Simulation summary

Within DFT (r2SCAN), an O atom (bonded to 1 In and 3 Zn; 3.33 Å from the defect) at an O vacancy holding one H (charge +1; as H on metal; the missing O was bonded to 3 In and 1 Zn; nearest metals Zn at 2.2 Å, In at 2.2 Å, In at 2.3 Å, In at 2.3 Å and Zn at 3.4 Å) in a-In-Zn-O (cation ratio In:Zn = 2:1) (remark: such values missed their lab check; a learned potential made the glass) is found to have a quadrupole coupling C_Q of ¹⁷O of -1.30 MHz and a field-gradient asymmetry η of 0.84.